PtSb₃Sc₅ [P6₃/mcm] | LAK | D(E) averaged from about 0.4 eV below to about 0.4 eV above EF 0.801 states/eV per atom
Co₂NiP₂Rh [P6̄2m], +1% [0001] uniaxial strain | r²SCAN (remark: doubtful) | D(E) averaged from about 0.4 eV below to about 0.4 eV above EF 0.596 states/eV per atom | degree of spin polarisation around EF -58.45 %
Al₄Cu₁₅ [P4/mmm], +4.5% biaxial strain parallel to (001) | LDA | D(E) averaged from about 0.4 eV below to about 0.4 eV above EF 0.302 states/eV per atom | mean biaxial stress (tension positive) 2.124 GPa
B₄C₂Nb₃Ta₃ [P3̄m1] | GGA-PBEsol | D(E) averaged from about 0.4 eV below to about 0.4 eV above EF 0.317 states/eV per atom
MnPt (platinum manganese) [P4/mmm] | PBE+rVV10L | D(E) averaged from about 0.4 eV below to about 0.4 eV above EF 0.539 states/eV per atom | maximum site-projected spin moment 3.572 Bohr magnetons; vs lab value: ordered moment 4.3 μB (tetragonal, for Mn, 290 K)
Fe₃Mo₃Si₆Zr [Cmm2], under an applied pressure of 20 GPa | GGA-PBE (remark: not the ground state) | D(E) averaged from about 0.4 eV below to about 0.4 eV above EF 0.674 states/eV per atom | degree of spin polarisation around EF -4.90 % | maximum site-projected spin moment 1.671 Bohr magnetons
CoAl (cobalt aluminide) [P6₃/mmc], spin polarization neglected | r²SCAN | D(E) averaged from about 0.4 eV below to about 0.4 eV above EF 0.895 states/eV per atom | energy difference ΔE relative to the calculation started from ferromagnetic (FM) order 87.34 meV per Co atom
Sn6SSe3Te2 [C2/m], on the lattice of Ge6SSe3Te2 | LDA | D(E) averaged from about 0.4 eV below to about 0.4 eV above EF 0.173 states/eV per atom
BP₂Sc [Amm2] | GGA-PBE | D(E) averaged from about 0.4 eV below to about 0.4 eV above EF 0.216 states/eV per atom
Ti3Mo3C4Si2 [P-3m1] | AM05 | D(E) averaged from about 0.4 eV below to about 0.4 eV above EF 0.525 states/eV per atom
S₅Se₂Sn₄Te [Cm], +1.5% biaxial strain parallel to (001) | GGA-PBEsol | D(E) averaged from about 0.4 eV below to about 0.4 eV above EF 0.120 states/eV per atom | strain energy 2.869 meV/atom | mean biaxial stress (tension positive) 1.236 GPa
HfSi₈Ti₂Zr [Amm2], -1% biaxial strain parallel to (001) | r²SCAN | D(E) averaged from about 0.4 eV below to about 0.4 eV above EF 0.236 states/eV per atom | strain energy 3.234 meV/atom | mean biaxial stress (tension positive) -3.356 GPa